Simulation summary

YAl$_3$N$_4$ in Cm, manganese incorporated on the yttrium sublattice, an ordered alloy / DD-RSH-CAM / closest manganese–nitrogen distance, charge state +3: 1.82 Å / Mn displacement from the ideal lattice site, charge state +3: 0.02 Å / closest manganese–nitrogen distance, charge state +1: 1.88 Å / Mn displacement from the ideal lattice site, charge state +1: 0.03 Å / closest manganese–nitrogen distance, charge state 0: 1.90 Å / Mn displacement from the ideal lattice site, charge state 0: 0.04 Å
wurtzite AlN in P63mc, no. 186, Mn_Al / HSE06 / closest manganese–nitrogen distance, charge state +2: 1.79 Å / Mn displacement from the ideal lattice site, charge state +2: 0.02 Å / closest manganese–nitrogen distance, charge state +1: 1.87 Å / Mn displacement from the ideal lattice site, charge state +1: 0.04 Å / closest manganese–nitrogen distance, charge state 0: 1.91 Å / Mn displacement from the ideal lattice site, charge state 0: 0.02 Å
α-Si3N4 in P31c, interstitial Mn / DD-RSH-CAM / closest manganese–nitrogen distance, charge state +2: 2.23 Å / closest manganese–nitrogen distance, charge state +1: 2.38 Å / closest manganese–silicon distance, charge state -1: 2.43 Å / closest manganese–silicon distance, charge state -2: 2.41 Å / closest manganese–nitrogen distance, charge state -3: 2.44 Å / closest manganese–nitrogen distance, charge state -4: 2.17 Å